{"compound": "Ta₄Nb₂C₃", "space_group": "P3m1", "method": "DFT (PBEsol)", "bulk modulus K [GPa]": 260}
{"compound": "Hf₂NbPt", "space_group": "Fm3̄m", "method": "MACE-MPA-0 (machine-learned potential)", "bulk modulus K [GPa]": 204}
{"compound": "TiAg₂Au", "space_group": "I4/mmm", "method": "MACE-MPA-0 (machine-learned potential)", "bulk modulus K [GPa]": 111}
{"compound": "NbSiC2", "space_group": "R3m", "method": "PET-OMAD-S (machine-learned potential)", "bulk modulus K [GPa]": 196}
{"compound": "Ba₂Y₂LiAg₃", "space_group": "I4mm", "method": "HSE06 hybrid DFT", "bulk modulus K [GPa]": 30}
{"compound": "Lu₂Mg", "space_group": "P6₃/mmc", "method": "DFT (PBEsol)", "bulk modulus K [GPa]": 46}
{"compound": "AgHSe", "space_group": "Aem2", "method": "HSE06+D3(BJ)", "remark": "doubtful: it relaxed to a cell whose proportions differ from the given one's by over 8%", "bulk modulus K [GPa]": 18}
{"compound": "ilmenite-type CaPbO3", "space_group": "R-3", "method": "HSE06 hybrid DFT", "bulk modulus K [GPa]": 120}
{"compound": "MgPd₂Cd₃", "space_group": "P6/mmm", "method": "HSE06 hybrid DFT", "bulk modulus K [GPa]": 77}
{"compound": "Hf₂Zr₂O", "space_group": "P4/mmm", "method": "SevenNet-0 (machine-learned potential)", "bulk modulus K [GPa]": 155}
{"compound": "Sc₃RuAl₃Sn₂", "space_group": "P6̄2m", "method": "MACE-MPA-0 (machine-learned potential)", "bulk modulus K [GPa]": 77}
{"compound": "Zr₃Au", "space_group": "P4/mmm", "method": "r2SCAN meta-GGA", "bulk modulus K [GPa]": 114}
{"compound": "ScPtAgIn", "space_group": "F4̄3m", "method": "HSE06 hybrid DFT", "bulk modulus K [GPa]": 123}
{"compound": "Pb₂BiI", "space_group": "R3̄m", "method": "r2SCAN meta-GGA", "bulk modulus K [GPa]": 31}
{"compound": "GaSc2AlN4", "space_group": "Cm", "method": "DFT (PBEsol)", "bulk modulus K [GPa]": 216}
{"compound": "TiTa₂Nb₃", "space_group": "P4/mmm", "method": "PET-OMAD-S (machine-learned potential)", "bulk modulus K [GPa]": 144}
{"compound": "RbLuO2", "space_group": "P63/mmc", "method": "DFT (PBEsol)", "bulk modulus K [GPa]": 92}
{"compound": "Ru2AlGa", "space_group": "P4/mmm", "method": "DFT (PBEsol)", "bulk modulus K [GPa]": 225}
{"compound": "PtS", "space_group": "P42/mmc", "method": "r2SCAN meta-GGA", "bulk modulus K [GPa]": 145}
{"compound": "ZnIn₂S₂Se₂", "space_group": "P1", "method": "DFT (PBEsol)", "bulk modulus K [GPa]": 35}
{"compound": "ZrTaVSi6", "space_group": "P2", "method": "PET-OMAD-S (machine-learned potential)", "bulk modulus K [GPa]": 156}
{"compound": "MoW₃Ir₂Cu₂", "space_group": "C222", "method": "DFT (PBEsol)", "bulk modulus K [GPa]": 295}
{"compound": "MgHg₂Be₃S₆", "space_group": "Cm", "method": "SevenNet-0 (machine-learned potential)", "bulk modulus K [GPa]": 63}
{"compound": "Ga₂Al₂P₃Bi", "space_group": "P3m1", "method": "HSE06 hybrid DFT", "bulk modulus K [GPa]": 73}